DFT results

With SCAN+rVV10, we obtain for a Sn<sub>Si</sub> center in CaCo<sub>2</sub>GeSi in I4mm (1 in 5) a density of states within about 0.4 eV of the Fermi level of 0.446 states/eV per atom.

Calculations on a Va<sub>N</sub><sup>0</sup> center (site 1 of 2) in C<sub>6</sub>Hf<sub>7</sub>N<sub>2</sub>Ti in Cm (32-atom cell) with HSE12s yield a density of states within about 0.4 eV of the Fermi level of 0.151 states/eV per atom.

With HSE06, we obtain for a Ca<sub>Ta</sub> center in AlB2-type tantalum diboride (1 in 24) a density of states within about 0.4 eV of the Fermi level of 0.246 states/eV per atom.

Calculations on a Te<sub>Se</sub> center in Pd<sub>2</sub>Se<sub>3</sub> in R-3c (1 in 24) with HSE06 yield a density of states within about 0.4 eV of the Fermi level of 0.426 states/eV per atom.

Calculations on a Va<sub>Zr</sub><sup>0</sup> center (site 1 of 2) in MoRu<sub>2</sub>Si<sub>3</sub>Zr<sub>3</sub> in Cm (27-atom cell) with GGA-PBEsol yield a density of states within about 0.4 eV of the Fermi level of 0.583 states/eV per atom.

Calculations on a Ga<sub>Zn</sub> center (next to 10 Zn) in MgNiZn<sub>11</sub> in P-1 (1 in 22) with r²SCAN yield a density of states within about 0.4 eV of the Fermi level of 0.289 states/eV per atom.

With LAK, we obtain for Hf<sub>2</sub>La<sub>6</sub>Sc in Immm a density of states within about 0.4 eV of the Fermi level of 1.348 states/eV per atom.

Calculations on a Va<sub>Ga</sub><sup>0</sup> center in GaNiSc<sub>2</sub> in P4/mmm (32-atom cell) with r2SCAN+rVV10 yield a density of states within about 0.4 eV of the Fermi level of 0.604 states/eV per atom.

With r2SCAN+rVV10+SOC, we obtain for Mg<sub>4</sub>Pd<sub>3</sub> in R-3 (remark: doubtful) a density of states within about 0.4 eV of the Fermi level of 0.371 states/eV per atom.

Calculations on a H<sub>i</sub><sup>0</sup> center in Ca<sub>2</sub>GeIr<sub>2</sub>Si in P4mm (24-atom cell) with vdW-DF2 yield a density of states within about 0.4 eV of the Fermi level of 0.441 states/eV per atom.

With r²SCAN, we obtain for SnPt3Se8 in P-3m1 (remark: doubtful: the average over energy may be far from the value at the Fermi level itself, and can even change the other way) a density of states within about 0.4 eV of the Fermi level of 0.136 states/eV per atom.

With r2SCAN-L, we obtain for a Pd<sub>Nb</sub><sup>0</sup> center in Nb<sub>2</sub>Pd<sub>9</sub>Sb in P4/mmm (24-atom cell) a density of states within about 0.4 eV of the Fermi level of 0.545 states/eV per atom.

With GGA-PBEsol, we obtain for an In<sub>Ti</sub> center in B2 CoTi in Pm-3m (1 in 16) a density of states within about 0.4 eV of the Fermi level of 1.082 states/eV per atom, a spin polarisation near the Fermi level of 11.74 %, a net spin moment of the cell of 11.22 μB and a largest spin moment on one atom of 0.836 μB.

With optB88-vdW, we obtain for GaGe<sub>2</sub>Si<sub>13</sub>W<sub>8</sub> in Imm2 (far pair) a density of states within about 0.4 eV of the Fermi level of 0.207 states/eV per atom.

Calculations on Pd<sub>2</sub>PtSe<sub>2</sub>Te<sub>4</sub> in Cm with r²SCAN (remark: doubtful: the average over energy may be far from the value at the Fermi level itself, and can even change the other way) yield a density of states within about 0.4 eV of the Fermi level of 0.375 states/eV per atom.

Calculations on a Pb<sub>Co</sub> center in Co<sub>2</sub>FeGa in Fm-3m (1 in 16) with LDA yield a density of states within about 0.4 eV of the Fermi level of 0.874 states/eV per atom, a spin polarisation near the Fermi level of -49.92 %, a net spin moment of the cell of 39.47 μB and a largest spin moment on one atom of 2.707 μB.

Calculations on a Ni<sub>Pd</sub> center in La<sub>2</sub>PbPd<sub>2</sub> in P4/mbm (1 in 12) with r²SCAN yield a density of states within about 0.4 eV of the Fermi level of 0.558 states/eV per atom.

Calculations on AlN<sub>3</sub>Sc<sub>4</sub> in P6<sub>3</sub>/mmc with HSE06 yield a density of states within about 0.4 eV of the Fermi level of 0.181 states/eV per atom.

With GGA-PBEsol, we obtain for a Va<sub>Nb</sub><sup>0</sup> center in NbPd<sub>4</sub>Pt in Cmmm (36-atom cell) (remark: doubtful: the average over energy may be far from the value at the Fermi level itself, and can even change the other way) a density of states within about 0.4 eV of the Fermi level of 0.774 states/eV per atom.

With mBEEF, we obtain for a Br<sub>Se</sub> center (site 3 of 5) in Mo<sub>3</sub>NbS<sub>3</sub>Se<sub>5</sub> in Cm (1 in 10) a density of states within about 0.4 eV of the Fermi level of 0.329 states/eV per atom.

With r2SCAN+rVV10, we obtain for MgPdY in P-62m a density of states within about 0.4 eV of the Fermi level of 0.716 states/eV per atom.

With GGA-PBEsol, we obtain for a Br<sub>Cl</sub> center in americium(III) oxychloride in P4/nmm (1 in 8) (remark: doubtful) a density of states within about 0.4 eV of the Fermi level of 1.405 states/eV per atom and a spin polarisation near the Fermi level of 100 %.

Calculations on a Va<sub>Ru</sub><sup>0</sup> center (5-fold site) in Ru<sub>12</sub>Si<sub>7</sub>Zr<sub>2</sub> in P-6 (42-atom cell) with HSE06 yield a density of states within about 0.4 eV of the Fermi level of 0.532 states/eV per atom.

With r²SCAN, we obtain for Nb substituting for Zr in Zr2PdAl3 in R-3m (1 in 8) a density of states within about 0.4 eV of the Fermi level of 0.785 states/eV per atom.

Calculations on a Pt<sub>Ni</sub> center (site 2 of 2) in Ni<sub>4</sub>RuSi<sub>10</sub> in C2/m (1 in 12) with HSE03 yield a density of states within about 0.4 eV of the Fermi level of 0.204 states/eV per atom.

With HSE06, we obtain for a Ta<sub>Hf</sub> center in hafnium digermanide in C2/c (1 in 10) a density of states within about 0.4 eV of the Fermi level of 0.283 states/eV per atom.

Calculations on Si substituting for Ga (8-fold site) in MgNi4Ga3 in R-3m (1 in 12) with HSE06 yield a density of states within about 0.4 eV of the Fermi level of 0.293 states/eV per atom.

Calculations on a Zn<sub>Ga</sub> center in Ga<sub>3</sub>Mg<sub>2</sub>Ru in R-3m (1 in 12) with r²SCAN yield a density of states within about 0.4 eV of the Fermi level of 0.371 states/eV per atom.

Calculations on MoNbS<sub>8</sub>TaZr in Pmm2 with optB86b-vdW (remark: doubtful: a missing or small moment may come from starting with too little spin, or none) yield a density of states within about 0.4 eV of the Fermi level of 0.534 states/eV per atom and a largest spin moment on one atom of 0.000 μB.

With r2SCAN+rVV10, we obtain for Hf<sub>3</sub>Ni<sub>2</sub>Si<sub>4</sub> in C2/m a density of states within about 0.4 eV of the Fermi level of 0.340 states/eV per atom.

Calculations on GaPt<sub>3</sub>Sc<sub>4</sub> in R-3m with rev-vdW-DF2 yield a density of states within about 0.4 eV of the Fermi level of 0.655 states/eV per atom.

Calculations on CaNiGa6 in P4/mmm with r2SCAN+rVV10 (remark: doubtful: the average over energy may be far from the value at the Fermi level itself, and can even change the other way) yield a density of states within about 0.4 eV of the Fermi level of 0.258 states/eV per atom.